First-principles data

Sc4SbBi3 in P2/c, (110) surface, 10.6 Å film by HISS (remark: doubtful) => electron affinity (EA) 4.05 eV
Cd6S5Te in C2, (100) surface, 18.9 Å film by HSE06@PBE => electron affinity (EA) 4.34 eV
V2MnBr6 in C2/m, free-standing 2D crystal, 1 layer thick by PBEsol+SOC (remark: not the ground state) => electron affinity (EA) 4.29 eV
Ge2AlTaO6 in R3, free-standing 2D crystal, 2 ML by DFT-HSE06 (remark: doubtful) => electron affinity (EA) 2.68 eV
NaSr3Sb2H(010) slab in Immm, 12.2 Å thick film by HISS+SOC => electron affinity (EA) 2.19 eV
In2Al2N3P in P3m1, (11-20) surface, 8.5 Å film by DFT-r2SCAN => electron affinity (EA) 4.11 eV
SnGeO4(001) slab in C2/m, 22.3 Å thick film by r2SCAN+D3(BJ) => electron affinity (EA) 5.63 eV
GeO2 (germanium dioxide) in C2/m, (001) face, 10.5 Å thick film by DFT-PBEsol => electron affinity (EA) 5.79 eV
MgCd3SSe3(010) slab in Cm, 10.6 Å thick film by PBEsol+D3(BJ) => electron affinity (EA) 4.26 eV
CdZn3S4(11-20) slab in R3m, 5.8 Å thick film by DFT-PBEsol => electron affinity (EA) 3.74 eV
Zn3S2Se(110) slab in Cmc21, 3.8 Å thick film by DFT-r2SCAN => electron affinity (EA) 2.89 eV
PbCdSnS3(11-20) slab in P3m1, 4.0 Å thick film by sX-LDA => electron affinity (EA) 3.22 eV
Lu2S2Te in Immm, (010) surface, 7.8 Å film by DFT-r2SCAN => electron affinity (EA) 3.37 eV
Sr2Pb in Pnma, (001) surface, 5.0 Å film by HISS+SOC => electron affinity (EA) 2.36 eV
MgCdS2(100) slab in Pna21, 10.6 Å thick film by SCAN => electron affinity (EA) 3.75 eV
Na2TiO3, film with its surfaces parallel to the (001) planes, roughly 8 Å in thickness, outermost Na sites occupied by Ag by DFT-PBEsol => electron affinity (EA) 3.69 eV
La2SeF2Cl2 in R-3m, sheet, 2 layers by HSE06+D3 => electron affinity (EA) 3.60 eV
Y2Ge3N4O3, film with its surfaces parallel to the (100) planes, ~8 Å thick, indexed on the ordered crystal's axes, outermost N replaced by Sb by HSE03 => electron affinity (EA) 3.80 eV
Cs2GeI4(100) slab in I4/mmm, 11.6 Å thick film by DFT-r2SCAN => electron affinity (EA) 3.62 eV
KNCO(11-20) slab in R3m, 12.5 Å thick film by DFT-r2SCAN => electron affinity (EA) 0.99 eV
LiVSe2(11-20) slab in R3m, 16.8 Å thick film by DFT (LDA) => electron affinity (EA) 4.49 eV
SnZnSSe, free-standing 2D crystal by r2SCAN+rVV10 (remark: doubtful) => electron affinity (EA) 3.84 eV
AgNi2GaF8(100) slab in Cmmm, 10.0 Å thick film by r2SCAN+rVV10 => electron affinity (EA) 5.40 eV
BiAlO3(100) slab in Pnma, 8.1 Å thick film by DFT-r2SCAN => electron affinity (EA) 2.88 eV
half-Heusler TiRhSb in F-43m, (110) surface, 8.6 Å film by DFT-HSE06 => electron affinity (EA) 3.85 eV
GaSF in Pnnm, free-standing 2D crystal, 3 ML by r2SCAN+D3(BJ) => electron affinity (EA) 4.76 eV
Cd3S2Te(11-20) slab in P3m1, 8.5 Å thick film by DFT-r2SCAN => electron affinity (EA) 4.04 eV
layered perovskite potassium tetrafluorozincate(100) slab, 10.2 Å thick film by DFT-r2SCAN => electron affinity (EA) 1.12 eV
Ga5NPAs3 in Cm, (010) surface, 7.6 Å film by HSEsol => electron affinity (EA) 3.61 eV
ZnP2 (zinc diphosphide) in Pna21, (100) face, 18.4 Å thick film by HISS => electron affinity (EA) 3.20 eV
GaAl2N2P(11-20) slab in P3m1, 5.0 Å thick film by DFT-HSE06 => electron affinity (EA) 3.82 eV
YHOSe(010) slab in P21/m, 13.8 Å thick film by HISS => electron affinity (EA) 1.84 eV